Calculated properties

At the PBEsol on HSE06 geometries level, the complex formed by a Cl atom occupying an O lattice site and a Ta atom occupying a Zr lattice site in monoclinic ZrO2 (charge +1, spin 1/2, on the O site with 3 Zr at a mean 2.09 Å, about C1 symmetry, nucleus: Ta with 6 O at 2.03 to 2.20 Å and 1 Cl at 2.37 Å, part of the defect and with the most spin) (remark: transition-metal guests' couplings missed their lab check; the orbital term is left out, and may be large; the isotropic part lacks core polarization) shows an axial ¹⁸¹Ta hyperfine coupling b (A∥ = a + 2b) of 42.0 MHz.
According to a mean-field microkinetic model on r²SCAN+rVV10//rev-vdW-DF2 (worse than guessing on published processes), thermal ALD of Mo on Mo(111) from Mo(PhEt)2, then O2, then H2 (doses: 10 Pa for 2 s then 100 Pa for 10 s then 100 Pa for 10 s, with 5 s purges, PhEt: ethylbenzene) (remark: this model missed its lab check; the precursor already loosens a ligand as it lands; the model has no sink for the precursor's carbon, so any that stays limits growth; saturation is unsure, as dense layers rebuild the surface; self-limited growth; growth that counts as self-limited may still rise with the dose) has a net Mo growth per cycle (400 °C) of 13 atoms/nm².
According to LC-ωPBE-D3(BJ)/SMD//B3LYP-D4, the aqueous oxidation of the Si-Si bond of SiH(NH2)2-SiH3 (a cluster model of silicon-rich nitride) by H2O2 (with 3 more explicit water molecules and 1 mol dm⁻³ etchant, oxidation in more than one step, not the most favourable route found) (remark: this method missed its lab check) has a Gibbs energy barrier at 25 °C (largest rise from the reactants or any minimum reached first) of 65.0 kJ/mol.
At the optB88-vdW//rev-vdW-DF2 level, SiI3OC(CH3)(CHC(CH3)(O))* → SiI2OC(CH3)(CHC(CH3)(O))* + I* on Co/Si-terminated CoSi2(110) (remark: not checked against measurements; a lower, chelated state may have been missed) shows a reaction energy (each species adsorbed separately) of -1.40 eV.
According to LC-ωPBE-D3(BJ)/SMD//B3LYP-D4, the aqueous cleavage of the Ge-O bond of Ge(OH)-OGeOH (a cluster model of GeO) by OH⁻ (3 further explicit waters, etchant at 1 mol/L, associative path) (remark: this method missed its lab check) has a Gibbs energy barrier at 25 °C (largest rise from the reactants or any minimum reached first) of 75.0 kJ/mol and a log10 of the Eyring rate per bond in s⁻¹ (25 °C, 1 mol/L of etchant) of -0.3.
According to PBEsol on r²SCAN+rVV10 geometries, a free-standing (-111) slab of monoclinic (P21/c) ZrO2 with 6 cation layers (2 H2O on each face, 2 Al_Zr + 1 V_O per 44 Å² cell, dopants mid-film) (remark: not checked against measurements) has a solution energy (taking up corundum and giving off monoclinic ZrO2) of 1.404 eV per Al.
According to r²SCAN+rVV10, a 6-atom Sb cluster on the bare, p(2×2)-reconstructed Si(100) surface with buckled dimers (lowest-energy isomer identified, without surface reaction) (remark: this method missed its lab check; the intact adatom is only metastable) has a binding energy per atom against isolated adatoms (positive if bound) of 0.57 eV and an energy to detach one atom as an isolated adatom of 1.28 eV.
At the harmonic transition-state theory on RPBE//rev-vdW-DF2 level, SiClOCH(CH3)2* → CH3CH(CH3)O* + SiCl* on Si/Ti-terminated Ti5Si3(0001) (remark: the program warned about an electronic state; the barrier may be too low, as DFT didn't follow the whole path) shows a log10 of the forward rate constant in s⁻¹ (200 °C) of 8.2, a log10 of the forward rate constant in s⁻¹ (300 °C) of 9.1, a log10 of the forward rate constant in s⁻¹ (400 °C) of 9.7 and a log10 of the backward rate constant in s⁻¹ (300 °C, per site at unit coverages) of 5.5.